First-principles data

Within SevenNet-l3i5 (machine-learned potential), TaCr3Al2C2 (P3m1) is found to have a formation energy per atom of -0.28 eV/atom.
Within r2SCAN meta-GGA, Sr3ZrFeRuO9 (P3m1) is found to have a formation energy per atom of -2.63 eV/atom.
Within DFT (PBEsol), LiCaLuF6 (P3) (+1.6% uniaxial strain along [1-100], other dimensions held) (remark: doubtful) is found to have a direction-averaged hole mass m_h (harmonic mean) of 9.006 m_e.
Within DFT-LDA, C5H4N2O3S2 (P-1) (at 1.5 GPa) is found to have a calculated electronic band gap of 1.89 eV.
Within PET-OMat-S (machine-learned potential), NpSb (P4/mmm) is found to have a formation energy per atom of -0.23 eV/atom.
CaPdBN (P4/nmm) ((110) biaxial strain, ε = +1%) was studied in DFT (PBEsol), where its mean in-plane normal stress in the tension-positive convention equals 3.008 GPa.
Ag2ScSbSe4 (Cmme) was studied in DFT (PBEsol), where its volume equals 22.0 Å³/atom.
MgZrPd2 (P4/mmm) was studied in PET-MAD-S 1.6 (machine-learned potential), where its min. optical phonon freq. at Γ (imag. as negative) equals 97.63 cm⁻¹.
Within SCAN+rVV10, PdIn2 (I4/mcm) is found to have a formation energy per atom of -0.43 eV/atom.
Within EAM (force field), Ni3Au4 (I4/mmm) (uniaxially strained by -2.4% along [100]) is found to have a volume of 14.4 Å³/atom.
TaPt6Pb (P4/mmm) was studied in DFT (PBEsol), where its formation energy per atom equals -0.40 eV/atom.
Within HSE06 hybrid DFT, Y3RhAgPdGa3 (P-6) (+0.75% uniaxial strain along [11-20]) is found to have a calculated electronic band gap of 0.00 eV.
Within HSE06 hybrid DFT, Ta8Ni3Pt (I4/m) (remark: doubtful: it includes the strain energy of another functional's geometry) is found to have an E − E(P422 ordering) of 8.228 meV atom⁻¹.
FeRhNi2 (P4/mmm) was studied in r2SCAN meta-GGA, where its longitudinal sound speed in the polycrystalline material equals 6.041 km/s, its polycrystalline transverse sound velocity equals 3.230 km/s and its θ_D^el equals 470.5 K.
IrCo8 (I4/mmm) was studied in DFT (PBEsol), where its volume equals 10.8 Å³/atom.
NaCl-type ScSb was studied in r2SCAN meta-GGA, where its bulk modulus B_0 equals 71 GPa. Experiment gives it a bulk modulus of 58 GPa.